compound  case  method  remark  result
wurtzite GaN  Zn-for-Ga substitution adjacent to a Mn-for-Ga substitution, charge +1, spin 1, about Cs symmetry, nucleus: N with 1 Mn at 1.75 Å, 2 Ga at 2.02 Å and 1 Zn at 2.18 Å, 1.75 Å from the atom with the most spin  PBEsol on HSE06 geometries  -  a_iso(¹⁴N) -1.02 MHz; dipolar hyperfine coupling T of ¹⁴N (A∥ = A_iso + 2T) -1.53 MHz; quadrupolar coupling constant C_Q for nitrogen-14 0.58 MHz; N↑ − N↓ in the atom's Voronoi cell 0.038 electrons
h-BN  Be-for-B substitution adjacent to an Al-for-B substitution, at the measured lattice, charge +1, spin 1, about C1 symmetry, nucleus: Al with 4 N at 1.77 to 2.01 Å, part of the defect, 1.79 Å from the atom with the most spin  HSE06  -  quadrupole coupling constant C_Q(²⁷Al) 8.84 MHz; η 0.87; N↑ − N↓ in the atom's Voronoi cell 0.004 electrons; PAW-sphere s spin population of the atom -0.005 electrons; N_p↑ − N_p↓ in the atom's PAW sphere -0.002 electrons; d contribution to the site's PAW-sphere spin magnetisation 0.012 electrons
a shorted capacitor of tetragonal (P4mm) BaTiO3 (001) between Ni-ended NiAl(001) electrodes  17 cation planes thick, ending in BaO, CsCl-type NiAl strained to fit the film, abrupt single-domain model  self-consistent HSE06 on r2SCAN+rVV10 geometries  not checked against measurements; a hybrid is unreliable in the metal  normal component of the electric field within the film (negative if directed against the polarisation) -0.9 MV/cm
lone N ad-atom directly on InP(110), with no layer in between  -  r2SCAN+rVV10  -  nearest-neighbour distance to P at the saddle point for the most facile hop 1.67 angstrom; height above the topmost atom of the clean surface at the saddle point of the lowest-barrier hop 0.39 angstrom; Bader partial charge at the lowest-barrier hop's transition state -1.59 e; magnitude of the Hirshfeld atomic spin population N↑ − N↓ of the adatom at the easiest hop's saddle point 0.24 μ_B
amorphous oxide with a metal composition of In:Ga:Zn = 1:2:1  O atom (bonded to 2 In and 2 Ga; 3.63 Å from the defect) at an O vacancy (charge +2; the missing O was bonded to 2 In, 1 Ga and 1 Zn; nearest metals In at 2.3 Å, In at 2.5 Å, Ga at 2.5 Å, Zn at 2.5 Å and In at 3.3 Å)  HSE06 on r2SCAN geometries  such values missed their lab check; a learned potential made the glass  ¹⁷O quadrupole coupling C_Q (eQV_zz/h) 2.37 MHz
F-covered AlN(0001) (3 F per 4 topmost Al)  surface Al atom (bonded to 3 N, and to Br of the adsorbate; 1.8 Å below the adsorbate-free surface's top heavy atom) beside intact adsorbed HBr, surface coverage 1.00 nm⁻²  r2SCAN ΔSCF on r2SCAN+rVV10 geometries  its lab check passed, but had no case like this; the slab has an unscreened polarization field; the slab's own field lowers the top's lines by roughly 0.55 eV against the substrate's; at best metastable, as a reacted form is lower; a bond of the surface opens  Al 2p3/2 binding energy shift relative to the substrate peak 0.29 eV; initial-state contribution to the Al 2p3/2 core-level shift relative to the substrate peak 0.21 eV
interstitial O near the interface of orthorhombic HfO2(100) on amorphous SiO2  4.8 Å into the amorphous SiO2 from interface 1, bonded to 2 Si at charge 0, bonded to 2 Si at charge -2  HSE06  one site in one model; a metastable level; the defect moves or rebonds away from this site; its depth differs with its charge; this method missed its lab check; includes rebonding  vertical -1 → -2 transition level above the valence band maximum of orthorhombic HfO2 4.87 eV; Franck-Condon relaxation energy in charge state -2 after the vertical transition from -1 2.33 eV; vertical -2 → -1 transition level above the valence band maximum of orthorhombic HfO2 0.51 eV; Franck-Condon relaxation energy in charge state -1 after the vertical transition from -2 2.03 eV; 1D configuration coordinate offset ΔQ, charge states -1/-2 9.2 amu^½ Å
w-ZnO with 4.17% Ga and 2.08% compensating vacancies on the cation sublattice  zero stress, one Zn45Ga2O48 special quasirandom structure (SQS)  r2SCAN+rVV10  -  ⟨u⟩ 0.3815